First-principles data

beta-Ga2O3, chromium incorporated on the gallium sublattice, charge 0, spin 3/2, on the Ga site with 6 O at a mean 2.00 Å, about Cs symmetry, nucleus: Cr with 6 O at 1.96 to 2.04 Å, part of the defect and with the most spin; r²SCAN on HSE06 geometries (remark: transition-metal guests' couplings missed their lab check; the orbital term is left out, and may be large; in a test radical the isotropic part was over 25% off the all-electron value); Fermi contact hyperfine coupling of ⁵³Cr 28.0 MHz; ⁵³Cr dipolar hyperfine coupling A_dip (A∥ = A_iso + 2A_dip) -0.71 MHz